crystal, symmetry, case, theory, remark, result
homogeneous gas reaction RhH(CO)4 + SiH2 → Rh(SiH3)(CO)4 (bond insertion), -, -, r2SCAN-D4//ωB97X-D3(BJ), the same calculation in ωB97M-V missed its lab check on activation energies; a lower saddle may exist, singlet TS enthalpy at 298 K with respect to the isolated reactants (step 2 of 2) -99.5 kJ/mol
gaseous ReOF4, -, name: tetrafluorooxorhenium, ωB97M-V without VV10//ωB97X-D3(BJ), not checked against measurements, mean static electronic polarisability 6.47 Å³
amorphous TiO2 slab with a surface OH density of 4.1 nm⁻² bearing the O-Ru(CO)3(tmm·H)* species from addition of Ru(tmm)(CO)3 to O-H*, -, "reaction Ru(CO)3(tmm·H)* + H2 → RuH(CO)3(tmm·H)* + H* (with that H on an atom that held the fragment, and then RuC7H8O3 leaves to the gas), cell footprint 1.46 nm², gas pressure set to 10 Pa", transition-state theory on optB88-vdW//r2SCAN+rVV10, not checked against measurements; a lower path may exist; one patch of a glass that a learned potential made, Arrhenius activation energy of the surface reaction starting from the adsorbed state at 250 °C 1.17 eV; log10(k/s⁻¹) from the adsorbed state at 250 °C 0.8; log10 of the rate constant of the reverse reaction in s⁻¹ at 250 °C 1.0; log10 of the reaction probability at 250 °C -13.0
rearranged a-Si3N4 slab with NH2 and NH species, -, "one impact of a neutral 15 eV Ar atom, incident along the normal, on a line that passes 1.12 Å from N 4.2 Å below the top and 0.41 Å from Si 5.2 Å below the top, slab at 0 K, at the moment of the greatest force on the projectile", RPBE on r2SCAN geometries, "not checked against measurements; one trajectory, not a mean; a learned potential made the glass", potential energy change ΔE_pot from the resting slab and far-off projectile 6.22 eV
fcc Rh, -, Zr_Rh center, r2SCAN, the same calculation in PBEsol missed its lab check, triply degenerate eigenvalue of the elastic dipole tensor (> 0 for dilatation of the crystal) 11.1 eV
gas-phase dissociative ionization e⁻ + SnMe(OMe)3 → Sn(OMe)3 + CH3⁺ + 2 e⁻, -, -, r2SCAN-D4//ωB97X-D3(BJ), not checked against measurements, reaction threshold energy from thermochemistry at 0 K 12.63 eV
SiC, "P63mc, hexagonal", "IDB* configuration of the (11-20) inversion domain boundary, repeat distance 29 Å", TASK on r2SCAN geometries, not checked against measurements; a shift away from the gap comes only from the repetition, computed band gap reduction -0.022 eV; VBM shift relative to the perfect crystal 0.019 eV; conduction band minimum relative to that of the pristine bulk 0.040 eV
ordinary near-interface As–As bond in Al2O3/In0.5Ga0.5As(001) (As-terminated substrate), -, "1.2 Å into the In0.5Ga0.5As from interface 1, the upper As-terminated (001) face of In0.5Ga0.5As against Al2O3, total charge 0, reaction: among the atoms of As-As + H2, a step that breaks As-As and H-H and forms As-H and As-H", r2SCAN + harmonic transition-state theory, "one path at one site in one model; a more direct path may be much lower; only H's modes are counted, with one too many at the saddle; no tunnelling; not checked against measurements", hydrogen-to-deuterium isotope effect on the forward reaction rate at 125 °C 2.0; hydrogen-to-deuterium isotope effect on the forward reaction rate at 400 °C 1.6; hydrogen-to-deuterium isotope effect on the backward reaction rate at 125 °C 1.8; hydrogen-to-deuterium isotope effect on the backward reaction rate at 400 °C 1.3
α-Ga2O3, R-3c, "Sc on Ga's site, with the pure elements as reservoirs", rev-vdW-DF2 with HSE06 band edges, not checked against measurements, formation energy for EF in the middle of the band gap -3.87 eV; thermodynamically stable charge state at EF = E_VBM + Eg/2 0.00 e
gas-phase dissociative ionization e⁻ + ZnEt2(NHMe2) → ZnEt(NHMe2)⁺ + C2H5 + 2 e⁻, -, -, r2SCAN-D4//ωB97X-D3(BJ), not checked against measurements, reaction threshold energy from thermochemistry at 0 K 7.42 eV
aqueous [Pt(C3H4N2)(OH)(H2O)2]⁺, -, "square planar, singlet, ligand bound by 1 ring N, protonated at ring N; ligand, in any protonation state: imidazole", ωB97M-V/SMD//B3LYP-D4 with 12 explicit outer waters, -, total IAO charge on the outer water molecules 0.27 e
amorphous In-Ga mixed oxide with a molar In-to-Ga ratio of 2:1, -, "O atom (bonded to 3 In and 1 Ga; 2.76 Å from the defect) at an O vacancy (charge 0; the missing O was bonded to 1 In and 2 Ga; nearest metals Ga at 2.0 Å, In at 2.1 Å, Ga at 2.3 Å, In at 2.4 Å and In at 3.2 Å)", r2SCAN, "such values missed their lab check; a learned potential made the glass; the sign means little, as η is near 1", ¹⁷O NMR quadrupolar coupling parameter C_Q 2.93 MHz; asymmetry parameter η of the electric field gradient tensor 0.92